Formula & Symmetry & Theory & Result & lab value \\
\hline
Hf2SiAs3 & P-4m2 & r2SCAN meta-GGA & density 9.33 g/cm³; energy above competing phases 11 meV/atom; cohesive energy 5.13 eV/atom; states at Fermi level 0.27 per eV per atom & - \\
B4HfPbTa3 & #63 & r2SCAN meta-GGA & density 13.16 g/cm³; energy above competing phases 53 meV/atom; cohesive energy 7.16 eV/atom; states at Fermi level 0.23 per eV per atom & - \\
K3N4O8Ti8 & #164 & r2SCAN meta-GGA & density 4.12 g/cm³; cohesive energy 6.07 eV/atom; states at Fermi level 0.301 per eV per atom & - \\
Ir2Pt3 & #166 & r2SCAN meta-GGA & density 21.67 g/cm³; energy above competing phases 15 meV/atom; cohesive energy 6.24 eV/atom; states at Fermi level 1.23 per eV per atom & - \\
Ge2LaTc4 & #65 & r2SCAN meta-GGA & density 8.96 g/cm³; energy above competing phases -59 meV/atom; cohesive energy 5.71 eV/atom; states at Fermi level 0.52 per eV per atom & - \\
Sc5Ta2C6F2 & R-3m & r2SCAN meta-GGA & density 6.32 g/cm³; energy above competing phases 63 meV/atom; cohesive energy 6.93 eV/atom; states at Fermi level 0.26 per eV per atom & - \\
F7K3Si & #127 & r2SCAN meta-GGA & density 2.88 g/cm³; energy above competing phases 0 meV/atom; cohesive energy 4.54 eV/atom & - \\
CuRu4 & #164 & r2SCAN meta-GGA & density 11.73 g/cm³; energy above competing phases 63 meV/atom; cohesive energy 5.75 eV/atom; states at Fermi level 0.67 per eV per atom & - \\
Al2NTi6 & #139 & r2SCAN meta-GGA & density 4.34 g/cm³; energy above competing phases 45 meV/atom; cohesive energy 5.14 eV/atom; states at Fermi level 0.87 per eV per atom & - \\
La3GaC & Pnma & DFT (PBEsol) & density 6.31 g/cm³; energy above competing phases 52 meV/atom; states at Fermi level 0.40 per eV per atom & - \\
CuRhSb2Zn2 & #122 & r²SCAN+rVV10 & density 8.20 g/cm³; cohesive energy 3.37 eV/atom; states at Fermi level 0.376 per eV per atom & - \\
CaMn2O4 & #43 & r²SCAN+U & density 4.26 g/cm³; energy above competing phases 44 meV/atom & CaMn2O4 (marokite, Pbcm): density = 4.64 g/cm³ (measured specific gravity) \\
Hf3Te2 & I4/mmm & r²SCAN+rVV10 & density 10.60 g/cm³; energy above competing phases -31 meV/atom; cohesive energy 5.72 eV/atom; states at Fermi level 0.38 per eV per atom & - \\
AgAuPt4 & #156 & r2SCAN meta-GGA & density 18.92 g/cm³; energy above competing phases 28 meV/atom; cohesive energy 4.84 eV/atom; states at Fermi level 1.03 per eV per atom & - \\
Co4Ni15OsPt20 & #87 & DFT (PBEsol) & density 16.69 g/cm³; energy above competing phases 26 meV/atom; states at Fermi level 1.47 per eV per atom & - \\
LiPd2Sn & Fm-3m & r2SCAN meta-GGA & density 9.02 g/cm³; energy above competing phases -51 meV/atom; cohesive energy 3.90 eV/atom; states at Fermi level 0.37 per eV per atom & - \\
BaMg6N6Sr2 & #162 & r²SCAN+rVV10 & density 4.08 g/cm³; energy above competing phases 35 meV/atom; cohesive energy 3.93 eV/atom & - \\
Rh4Pd2Pt & R-3m & DFT (PBEsol) & density 13.87 g/cm³; energy above competing phases 32 meV/atom; states at Fermi level 1.60 per eV per atom & - \\
Cu2HO3SSeY2 & #166 & r²SCAN+D4 & density 5.26 g/cm³; energy above competing phases 29 meV/atom; states at Fermi level 0.23 per eV per atom & - \\
Ba40MoGeBi14O16 & I4/mmm & r²SCAN+rVV10 & density 6.02 g/cm³; energy above competing phases 108 meV/atom; cohesive energy 4.31 eV/atom; states at Fermi level 0.00 per eV per atom & - \\
CaHf8N27Nb6Zr12 & #225 & r2SCAN meta-GGA & density 9.22 g/cm³; cohesive energy 7.10 eV/atom; states at Fermi level 0.298 per eV per atom & - \\
Si40V17 & #21 & r2SCAN meta-GGA & density 4.54 g/cm³; energy above competing phases 86 meV/atom; cohesive energy 5.00 eV/atom; states at Fermi level 0.52 per eV per atom & - \\
Bi8Co2CsNi6Te4Y8Zr2 & #6 & r²SCAN+rVV10 & density 7.43 g/cm³; energy above competing phases 61 meV/atom; cohesive energy 4.65 eV/atom; states at Fermi level 0.10 per eV per atom & - \\
AsCsGeLa4O5Zn2 & #10 & r2SCAN meta-GGA & density 6.06 g/cm³; cohesive energy 5.30 eV/atom & - \\